Simulation summary

Compound  Symmetry  Method  Average volume per atom [A^3/atom]
BaCu6As2  P4/mmm  r2SCAN  16.9